At the rev-vdW-DF2 level, Cu(acac)2 adsorbed on Al/Cu-terminated η2-CuAl(001) (axes b < c < a) (acac: acetylacetonate) (remark: this method missed its lab check on binding energies) shows a free energy of adsorption with harmonic vibrational contributions at 200 °C and 10 Pa of -3.00 eV, a free energy of adsorption with harmonic vibrational contributions at 300 °C and 10 Pa of -2.71 eV and a free energy of adsorption with harmonic vibrational contributions at 400 °C and 10 Pa of -2.42 eV.
At the optB88-vdW//rev-vdW-DF2 level, the CF4/Pt(111) adsorption system (remark: the same calculation in rev-vdW-DF2 missed its lab check on binding energies) shows a free energy of adsorption with harmonic vibrational contributions at 200 °C and 10 Pa of 0.81 eV, a free energy of adsorption with harmonic vibrational contributions at 300 °C and 10 Pa of 1.01 eV and a free energy of adsorption with harmonic vibrational contributions at 400 °C and 10 Pa of 1.21 eV.
At the rev-vdW-DF2 level, Co(EtCp)2 adsorbed on Co/Si-terminated CoSi2(110) (remark: this method missed its lab check on binding energies) shows a free energy of adsorption with harmonic vibrational contributions at 200 °C and 10 Pa of -0.20 eV, a free energy of adsorption with harmonic vibrational contributions at 300 °C and 10 Pa of 0.11 eV and a free energy of adsorption with harmonic vibrational contributions at 400 °C and 10 Pa of 0.41 eV.
According to optB88-vdW//rev-vdW-DF2, NO on θ-CuAl2(101), Al/Cu termination (remark: the same calculation in rev-vdW-DF2 missed its lab check on binding energies) has a free energy of adsorption with harmonic vibrational contributions at 200 °C and 10 Pa of -1.99 eV, a free energy of adsorption with harmonic vibrational contributions at 300 °C and 10 Pa of -1.73 eV and a free energy of adsorption with harmonic vibrational contributions at 400 °C and 10 Pa of -1.47 eV.